DFT results

Task: estimate the r²SCAN result for Pd2AuSnSb [No. 156].
Answer: density of states within about 0.4 eV of the Fermi level 0.371 states/eV per atom

Q: What does MS0 give for a neutral In monovacancy (next to 12 Sr) in Sr7In3O2 [No. 10] (simulation box of 24 atoms)?
A: The density of states within about 0.4 eV of the Fermi level is 0.339 states/eV per atom.

Q: What does HSE06 give for Ti8AlS9 [R3m] (far pair)?
A: The density of states within about 0.4 eV of the Fermi level is 0.202 states/eV per atom.

Task: estimate the SOGGA result for Fe replacing Re (11-fold site) in Re3P4 [No. 2] (site fraction 1/15).
Answer: density of states within about 0.4 eV of the Fermi level 0.416 states/eV per atom

Task: estimate the AM05 result for CaZn3Ga [No. 107].
Answer: density of states within about 0.4 eV of the Fermi level 0.402 states/eV per atom

Q: What does r²SCAN give for Y2TiPd9 [No. 123]?
A: The density of states within about 0.4 eV of the Fermi level is 0.432 states/eV per atom.

Q: What does TASK give for Sc3HfO6 [No. 11]?
A: The density of states within about 0.4 eV of the Fermi level is 0.119 states/eV per atom.

Q: What does LDA give for Fe3NiSi4 [R3]?
A: The density of states within about 0.4 eV of the Fermi level is 0.612 states/eV per atom, the spin polarisation near the Fermi level is -39.99 % and the largest spin moment on one atom is 0.699 μB.